First-principles data

Formula; Space group; System; Functional; Remark; Calculated VBM–CBM gap [eV]
(112̄0) Sn₂GePb surface; P3m1, #156; 4.5 Å slab; GGA-PBEsol; doubtful: the gap is so narrow that the bands may be crossed or inverted; 0.07
(112̄0) PbSnSe₂ surface; R3̄m, #166; 8.7 Å slab; GGA-PBE; -; 0.88